[PBEsol on rescaled r²SCAN geometries] Cu in Fm-3m, free-standing 1.24 nm thick (111) film, 6 atomic layers, with 9 H atoms/nm² adsorbed in an ordered layer on the top face, 300 K, current along [1-21] (remark: not checked against measurements): width-normalised Sharvin conductance GSh/W = 14.5 G₀/nm, ballistic conductance per unit cross-sectional area = 0.907 ×10¹⁵ S/m², ballistic conductance per area normalized to the bulk value = 0.798, conductivity relative to bulk at the same constant relaxation time = 0.570, ballistic conductance relative to the clean film along the same crystal direction = 0.798
[r²SCAN] Nb in Im-3m, free-standing 0.5 nm thick (100) film, 3 atomic layers, 300 K, current along [001] (remark: not checked against measurements): G_ball/W (ΔEF = -0.2 eV) = 8.48 G₀/nm, G_ball/W (ΔEF = -0.1 eV) = 8.11 G₀/nm, G_ball/W (ΔEF = +0.1 eV) = 5.53 G₀/nm, G_ball/W (ΔEF = +0.2 eV) = 4.06 G₀/nm
[RPBE on rescaled r²SCAN geometries] hexagonal MoP in P6̄m2, #187, free-standing (0001) nanofilm (thickness 0.48 nm), 3-atomic-layer slab, Mo termination on both surfaces, 300 K, current ∥ [11̄00] (remark: not checked against measurements): G_ball/W (ΔEF = -0.2 eV) = 8.54 G₀/nm, G_ball/W (ΔEF = -0.1 eV) = 7.72 G₀/nm, G_ball/W (ΔEF = +0.1 eV) = 7.83 G₀/nm, G_ball/W (ΔEF = +0.2 eV) = 8.29 G₀/nm
[PBEsol on rescaled r²SCAN geometries] cubic CoSi₂ in Fm3̄m, #225, free-standing (111) nanofilm (thickness 3.07 nm), 30 atomic planes, both sides ending in Si 0.77 Å above the adjacent Co plane as cut, ordered H overlayer adsorbed on the upper side at 8.2 atoms nm⁻², current in the [12̄1] direction at 300 K (remark: not checked against measurements): width-normalised Sharvin conductance GSh/W = 27.9 G₀/nm, ballistic conductance per unit cross-sectional area = 0.704 ×10¹⁵ S/m², ballistic conductance per area normalized to the bulk value = 0.860, conductivity relative to bulk at the same constant relaxation time = 0.706, ballistic conductance relative to the clean film along the same crystal direction = 0.924
[RPBE on rescaled r²SCAN geometries] cubic Mo in Im3̄m, #229, free-standing (100) nanofilm (thickness 1.1 nm), 7 atomic layers thick, top surface covered by an ordered chlorine overlayer at 10.1 atoms nm⁻², T = 300 K, current ∥ [011] (remark: not checked against measurements; the adsorbed atoms are so close that they probably repel and overlap): G_ball/W (ΔEF = -0.2 eV) = 12.1 G₀/nm, G_ball/W (ΔEF = -0.1 eV) = 12.0 G₀/nm, G_ball/W (ΔEF = +0.1 eV) = 11.9 G₀/nm, G_ball/W (ΔEF = +0.2 eV) = 12.3 G₀/nm
[r²SCAN] cubic RuAl in Pm3̄m, #221, free-standing (111) nanofilm (thickness 0.78 nm), conduction along [101̄] at 300 K, ordered array of 6.5 fluorine adatoms per nm² on the upper face of 9 atomic layers ending in aluminum on both sides (remark: not checked against measurements): G_ball/W (ΔEF = -0.2 eV) = 5.88 G₀/nm, G_ball/W (ΔEF = -0.1 eV) = 5.25 G₀/nm, G_ball/W (ΔEF = +0.1 eV) = 5.86 G₀/nm, G_ball/W (ΔEF = +0.2 eV) = 5.71 G₀/nm
[PBEsol on rescaled r²SCAN geometries] Ir in Fm-3m, free-standing 1.16 nm thick (100) film, 6 atomic layers, with 6.7 Cl atoms/nm² adsorbed in an ordered layer on the top face, 300 K, current along [001] (remark: not checked against measurements): width-normalised Sharvin conductance GSh/W = 19.0 G₀/nm, ballistic conductance per unit cross-sectional area = 1.28 ×10¹⁵ S/m², ballistic conductance per area normalized to the bulk value = 0.621, conductivity relative to bulk at the same constant relaxation time = 0.396, ballistic conductance relative to the clean film along the same crystal direction = 0.724
[RPBE on rescaled r²SCAN geometries] orthorhombic NiSi in Pnma, #62, free-standing (001) nanofilm (thickness 0.84 nm), 12 atomic planes, both sides ending in Si 0.59 Å above the adjacent Ni plane as cut, ordered H overlayer adsorbed on the upper side at 5.9 atoms nm⁻², current in the [010] direction at 300 K (remark: not checked against measurements): G_ball/W (ΔEF = -0.2 eV) = 5.62 G₀/nm, G_ball/W (ΔEF = -0.1 eV) = 6.43 G₀/nm, G_ball/W (ΔEF = +0.1 eV) = 5.66 G₀/nm, G_ball/W (ΔEF = +0.2 eV) = 5.34 G₀/nm
[r²SCAN] cubic NiAl in Pm3̄m, #221, free-standing (111) nanofilm (thickness 0.74 nm), conduction along [12̄1] at 300 K, ordered array of 7.1 chlorine adatoms per nm² on the upper face of 9 atomic layers ending in aluminum on both sides (remark: not checked against measurements): G_ball/W (ΔEF = -0.2 eV) = 7.59 G₀/nm, G_ball/W (ΔEF = -0.1 eV) = 8.00 G₀/nm, G_ball/W (ΔEF = +0.1 eV) = 9.85 G₀/nm, G_ball/W (ΔEF = +0.2 eV) = 10.5 G₀/nm
[r²SCAN] tetragonal MoSi₂ in I4/mmm, #139, free-standing (110) nanofilm (thickness 0.68 nm), 3 atomic layers thick, top surface covered by an ordered hydrogen overlayer at 5.6 atoms nm⁻², T = 300 K, current ∥ [11̄1̄] (remark: not checked against measurements): G_ball/W (ΔEF = -0.2 eV) = 6.01 G₀/nm, G_ball/W (ΔEF = -0.1 eV) = 3.92 G₀/nm, G_ball/W (ΔEF = +0.1 eV) = 3.74 G₀/nm, G_ball/W (ΔEF = +0.2 eV) = 4.73 G₀/nm
[r²SCAN] cubic RhAl in Pm3̄m, #221, free-standing (110) nanofilm (thickness 1.05 nm), 5 atomic layers thick, top surface covered by an ordered fluorine overlayer at 8 atoms nm⁻², T = 300 K, current ∥ [001] (remark: not checked against measurements): G_ball/W (ΔEF = -0.2 eV) = 9.43 G₀/nm, G_ball/W (ΔEF = -0.1 eV) = 8.55 G₀/nm, G_ball/W (ΔEF = +0.1 eV) = 7.13 G₀/nm, G_ball/W (ΔEF = +0.2 eV) = 6.52 G₀/nm
[r²SCAN] hexagonal VSi₂ in P6₂22, #180, free-standing (101̄0) nanofilm (thickness 0.74 nm), 11-layer slab, Si-terminated on both sides, outermost Si–Si interlayer spacing 0.64 Å before relaxation, transport along [0001] at 300 K (remark: not checked against measurements): width-normalised Sharvin conductance GSh/W = 3.75 G₀/nm, ballistic conductance per unit cross-sectional area = 0.392 ×10¹⁵ S/m², ballistic conductance per area normalized to the bulk value = 0.972, conductivity relative to bulk at the same constant relaxation time = 0.516